Calculated properties

A defect pair of zinc replacing aluminum and gallium replacing aluminum (Zn<sub>Al</sub>–Ga<sub>Al</sub>) in alpha-Al<sub>2</sub>O<sub>3</sub> in R-3c (charge +1, spin 1, about C1 symmetry, nucleus: Ga with 6 O at 1.88 to 2.08 Å, part of the defect, 4.92 Å from the atom with the most spin) was studied in DD-PBE0 on HSE06 geometries (remark: HSE06, which gave the structure, may spread the hole too far), where its nuclear quadrupole coupling constant (NQCC) of gallium-69 equals 14.3 MHz and its local spin population from Voronoi analysis equals -0.001 electrons.
Within DD-PBE0 on HSE06 geometries, a defect pair of zinc replacing gallium and iron replacing gallium (Zn<sub>Ga</sub>–Fe<sub>Ga</sub>) in α-GaN (charge 0, spin 2, about C1 symmetry, nucleus: Ga with 4 N at 1.94 to 1.97 Å, 3.2 Å from the atom with the most spin) is found to have a nuclear quadrupole coupling constant (NQCC) of gallium-69 of 12.3 MHz and a local spin population from Voronoi analysis of 0.015 electrons.
Within r2SCAN on HSE06 geometries, Li on Ga's site in β-Ga2O3 in C2/m (charge 0, spin 1, on the Ga site with 4 O at a mean 1.84 Å, about C1 symmetry, nucleus: Ga with 6 O at 1.92 to 2.08 Å, 4.41 Å from the atom with the most spin) is found to have a nuclear quadrupole coupling constant (NQCC) of gallium-69 of -8.41 MHz and a local spin population from Voronoi analysis of -0.007 electrons.